First-principles data

- SiH3 adsorbed on Ni/Si-terminated NiSi(111) precovered with 0.6 iPr-dad per nm², 1.54 nm² cell, iPr-dad: 1,4-diisopropyl-1,4-diazabutadiene: rev-vdW-DF2 q_ads (Bader) -0.05 e, ΔWF on adsorption 0.08 eV, ω_max of the adsorbate (harmonic) 2122 cm^-1
- CH2NH2 adsorbate on the silicon-terminated (112) face of tetragonal-phase MoSi2: rev-vdW-DF2 q_ads (Bader) -0.61 e, change in work function due to adsorption of one adsorbate per 1.24 nm² -0.71 eV, ω_max of the adsorbate (harmonic) 3387 cm^-1
- (CH3)3CN-precovered Mo(110) (2.9 (CH3)3CN per nm²) with adsorbed NH2NH, 1.75 nm² cell: rev-vdW-DF2 q_ads (Bader) -0.51 e, ΔWF on adsorption -0.23 eV, ω_max of the adsorbate (harmonic) 3369 cm^-1
- CH3NC adsorbed on Si-terminated C49-TiSi2(021) (axes a < c < b): rev-vdW-DF2 q_ads (Bader) -1.79 e, change in work function due to adsorption of one adsorbate per 1.36 nm² -0.37 eV, ω_max of the adsorbate (harmonic) 3015 cm^-1
- CH3CO surface species on a RuAl(100) slab with aluminum termination: rev-vdW-DF2 q_ads (Bader) -1.03 e, change in work function due to adsorption of one adsorbate per 1.07 nm² -0.02 eV, ω_max of the adsorbate (harmonic) 3013 cm^-1
- Ru(C6H6) on Ru(10-15): rev-vdW-DF2 q_ads (Bader) -0.19 e, change in work function due to adsorption of one adsorbate per 1.35 nm² -0.64 eV, ω_max of the adsorbate (harmonic) 3079 cm^-1
- SnCl4 on clean α-Al2O3(0001), coverage 0.73 per nm², intact: r²SCAN+rVV10 (remark: partly dissociated, with a bond stretched by over 18%; at best metastable, as a reacted form is lower in r2SCAN+rVV10) adsorbate net charge from Bader analysis -0.29 e, vacuum level shift ΔE_vac due to adsorption 1.10 eV
- trisilylamine adsorbed on bare α-quartz SiO2(0001), closed by siloxane bridges, coverage 0.70 per nm², intact: r²SCAN+rVV10 adsorbate net charge from Bader analysis 0.03 e, vacuum level shift ΔE_vac due to adsorption 0.09 eV
- OH adsorption on Si(100)-2×1 with a single H on each atom of every dimer, coverage 0.85 per nm², intact: r²SCAN+rVV10 (remark: a bond of the surface opens; some Bader basins are ill defined) adsorbate net charge from Bader analysis -0.84 e
- BCl3 adsorbed on hydroxylated wurtzite ZnO(10-10), with 3.0 terminal OH, 3.0 bridging OH and 3.0 H2O per nm², coverage 0.75 per nm², intact: r²SCAN+rVV10 (remark: at best metastable, as a reacted form is lower in r2SCAN+rVV10; a bond of the surface opens) adsorbate net charge from Bader analysis -0.01 e, vacuum level shift ΔE_vac due to adsorption 1.10 eV
- COH(ads) on CoSi(100) with Co/Si termination: rev-vdW-DF2 q_ads (Bader) -0.73 e, change in work function due to adsorption of one adsorbate per 1.17 nm² -0.27 eV, ω_max of the adsorbate (harmonic) 3501 cm^-1
- SiH(NMe2)3 adsorbed on 4H-SiC(0001), with one OH on each top Si atom, coverage 1.02 per nm², intact: r²SCAN+rVV10 (remark: an idealized termination) adsorbate net charge from Bader analysis 0.02 e, vacuum level shift ΔE_vac due to adsorption 0.07 eV
- Pt(CH2)(CH3)(CO)2 adsorbed on Si-terminated PtSi(011) (axes b < a < c): rev-vdW-DF2 q_ads (Bader) -0.94 e, change in work function due to adsorption of one adsorbate per 1.58 nm² -0.18 eV, ω_max of the adsorbate (harmonic) 3056 cm^-1
- RuCp2 adsorbed on bare rutile TiO2(110), coverage 0.87 per nm², intact: r²SCAN+rVV10 adsorbate net charge from Bader analysis 0.08 e, vacuum level shift ΔE_vac due to adsorption -0.63 eV
- adsorbed Rh(cyclo-CCH2CH2CHCHCH2CH2CH) on the (211) facet of rhodium: rev-vdW-DF2 q_ads (Bader) 0.10 e, change in work function due to adsorption of one adsorbate per 1.07 nm² -0.93 eV, ω_max of the adsorbate (harmonic) 3032 cm^-1
- cyclic adsorbate cyclo[CCCH2CH2CCCH2CH] on an Ir(111) slab: rev-vdW-DF2 q_ads (Bader) -0.56 e, change in work function due to adsorption of one adsorbate per 1.03 nm² -1.23 eV, ω_max of the adsorbate (harmonic) 2996 cm^-1
- Hf(NMe2)4 adsorbed on amorphous HfO2 with 6.7 F per nm², coverage 0.84 per nm², intact: r²SCAN+rVV10 (remark: one small patch, and a learned potential made the glass; the surface is metastable, as it has a lower form) adsorbate net charge from Bader analysis 0.20 e, vacuum level shift ΔE_vac due to adsorption -1.32 eV
- SiIOCH3 surface species on a TaSi2(10-12) slab with silicon termination: rev-vdW-DF2 (remark: a pose with a barely broken bond is lower; some starts fell apart, so it may be short-lived) q_ads (Bader) -0.70 e, change in work function due to adsorption of one adsorbate per 1.53 nm² -0.27 eV, ω_max of the adsorbate (harmonic) 3054 cm^-1
- Mo((CH3)3CNH)(NH) adsorbed on Mo/N-terminated β-Mo2N(001): rev-vdW-DF2 q_ads (Bader) -0.57 e, change in work function due to adsorption of one adsorbate per 1.08 nm² -0.88 eV, ω_max of the adsorbate (harmonic) 3419 cm^-1
- SiH4 adsorbed on OH-terminated amorphous InGaZnO4 (6.9 OH nm⁻²), coverage 0.86 per nm², intact: r²SCAN+rVV10 (remark: one small patch, and a learned potential made the glass; the surface is metastable, as it has a lower form) adsorbate net charge from Bader analysis 0.01 e, vacuum level shift ΔE_vac due to adsorption -0.03 eV
- SiMeCl3 adsorbed on bare TiN(100), coverage 0.86 per nm², intact: r²SCAN+rVV10 (remark: at best metastable, as a reacted form is lower in r2SCAN+rVV10) adsorbate net charge from Bader analysis -0.04 e, adsorbate-induced work-function shift, Δφ 0.66 eV
- CH3CH(CH3)NCCHNC(C)CH3 adsorbed on Al/Co-terminated CoAl(110): rev-vdW-DF2 q_ads (Bader) -2.40 e, change in work function due to adsorption of one adsorbate per 1.6 nm² -0.81 eV, ω_max of the adsorbate (harmonic) 3048 cm^-1
- C2H2 adsorbed on bare NiAl(110), coverage 1.08 per nm², intact: r²SCAN+rVV10 (remark: some Bader basins are ill defined) adsorbate net charge from Bader analysis -1.57 e
- freestanding MoS2 monolayer with adsorbed ClF3, coverage 0.72 per nm², intact: r²SCAN+rVV10 adsorbate net charge from Bader analysis -0.15 e, vacuum level shift ΔE_vac due to adsorption 0.41 eV